First-principles data

Q: What does HSE06 ΔSCF on r2SCAN+rVV10 geometries give for a C atom (in C2H5S; bonded to 3 H and C) of the adsorbed product of the step OH* + EtSH → SEt* + H2O on hydroxylated α-cristobalite SiO2(101) (single silanols, 4.9 OH/nm²) (at a coverage of 0.61/nm²) (remark: its lab check passed, but had no case like this; the product may have lower forms)?
A: The core-level C 1s binding energy (from the vacuum level of the adsorbate-free surface, calibrated to one measured line) is 290.43 eV.

Q: What does r2SCAN+rVV10 give for H2S on NH2/NH-covered amorphous Si3N4 (4.3 and 4.3 per nm², respectively) (associative (non-dissociative) adsorption at 0.86 nm⁻²) (remark: not checked against measurements; one small patch, and a learned potential made the glass; the surface is metastable, as it has a lower form)?
A: The adsorption energy (negative if bound) is -0.53 eV.

Task: estimate the r2SCAN+rVV10//rev-vdW-DF2 result for an adlayer of atomic H on Ni(111) (0.85 nm² cell) (remark: not checked against measurements).
Answer: mean formation energy per adsorbate (16.5 per nm², against H2(g)) -0.63 eV, mean formation energy per adsorbate (18.9 per nm², against H2(g)) -0.63 eV and mean formation energy per adsorbate (23.6 per nm², against H2(g)) -0.48 eV

Task: estimate the r²SCAN result for Ir (space group No. 225) (under uniaxial tension along [100], all other stress components relaxed) (remark: not checked against measurements; approximate; only a few wavevectors were tested).
Answer: true stress at the first instability (by a soft phonon) 41.2 GPa and engineering tensile strain at the first instability 10.9 %

Q: What does r²SCAN give for cobalt replacing gallium (Co_Ga) in Ga1 N1 (lowest-energy configuration for each charge state) (remark: not checked against measurements)?
A: The transition level above valence band (0/-1) is 1.28 eV, the pressure coefficient of the transition level's height above the valence band (0/-1) is 9 meV/GPa and the pressure coefficient of the transition level's depth below the conduction band (0/-1) is 27 meV/GPa.

Q: What does HSE give for magnesium replacing zirconium (Mg_Zr) in O4 Si1 Zr1 (space group No. 141) (remark: the host's gap may be too narrow)?
A: The transition level above valence band (0/-2) is 1.17 eV and the transition level below conduction band (0/-2) is 5.27 eV.

Task: estimate the PBE0-D3(BJ)//ωB97X-D3(BJ) result for the gas-phase dissociative electron attachment e⁻ + GaMeI → GaI⁻ + CH3 (remark: not checked against measurements).
Answer: thermochemical threshold energy at 0 K 0.43 eV

Task: estimate the r²SCAN result for an O atom (bonded to 2 In and 2 Zn; 3.36 Å from the defect) at an O vacancy (charge +2; the missing O was bonded to 2 In and 2 Zn; nearest metals In at 1.6 Å, Zn at 2.8 Å, In at 2.8 Å, Zn at 3.2 Å and Zn at 3.2 Å) in amorphous In-Zn oxide (In:Zn = 1:3) (remark: such values missed their lab check; a learned potential made the glass; includes a lasting rearrangement of the glass).
Answer: quadrupole coupling C_Q of ¹⁷O -2.40 MHz and field-gradient asymmetry η 0.59

Task: estimate the r²SCAN result for molecular N2 at an interstitial site in a-InGaZnO4 generated with a cooling rate of 270 K/ps (cavity-adjacent position occupied in the 0 charge state by molecular N2, with a 2.41 Å Zn–N bond and the second N uncoordinated by metal, ε_F at the CBM, chemical potential taken from N2 gas) (remark: a learned potential made the glass; not checked against measurements; without dispersion; one site in one model; includes a lasting rearrangement of the glass).
Answer: formation energy (charge 0) 1.12 eV

Task: estimate the LAK on r2SCAN geometries result for a Ga atom (neighbours O at 1.86, 1.87 and 1.87 Å; nearest metal In at 3.04 Å; 1.59 Å from the defect) with the most spin in its sphere at an O vacancy (charge +1; the missing O was bonded to 2 Ga and 1 Zn; nearest metals Ga at 1.6 Å, Zn at 2.2 Å, Ga at 2.7 Å, Zn at 2.9 Å and Ga at 3.4 Å) in amorphous indium gallium zinc oxide with an atomic ratio of In:Ga:Zn = 2:1:2 (remark: a learned potential made the glass; this form is never the stable one in HSE06).
Answer: net s spin on the atom (in its PAW sphere) 0.125 electrons, net p spin on the atom (in its PAW sphere) 0.117 electrons and net d spin on the atom (in its PAW sphere) 0.002 electrons

Q: What does r2SCAN+rVV10 give for the reaction O-H* + Hf(OtBu)4 → O-Hf(OtBu)3* + tBuOH (Hf(OtBu)4 = tetrakis(tert-butoxo)hafnium) on hydroxylated m-ZrO2(-111) with 4.5 × 10¹⁴ bridging OH/cm² (surface cell area 1.33 nm²) (remark: this method missed its lab check on barriers)?
A: The transition-state energy (relative to the separated reactants) is -2.14 eV.

Q: What does r2SCAN ΔSCF on r2SCAN+rVV10 geometries give for an N atom (bonded to 2 C and Si, and to Al of the surface) of intact adsorbed trimethyl(pyrrolidino)silane on non-crystalline Al2O3 carrying 7.2 OH per nm² of surface (at a coverage of 0.90/nm²) (remark: not checked against measurements; one small patch, and a learned potential made the glass; the surface is metastable, as it has a lower form; a bond of the surface opens)?
A: The core-level N 1s binding-energy shift (relative to N bonded to 2 C and Si in gaseous SiMe3(NC4H8)) is 1.37 eV, the initial-state part of the N 1s shift (relative to N bonded to 2 C and Si in gaseous SiMe3(NC4H8)) is 2.45 eV and the final-state (screening) part of the N 1s shift (relative to N bonded to 2 C and Si in gaseous SiMe3(NC4H8)) is -1.08 eV.